Simulation summary

## monoclinic Sr2MgCl6 in C2/m
PET-MAD-S 1.6+D3(BJ) (machine-learned potential) results
remark: without LO-TO splitting
top optical phonon: 403 cm⁻¹

## downeyite (SeO2), under 4.5 GPa pressure
r2SCAN+D3(BJ) results
change in volume: -10.22 %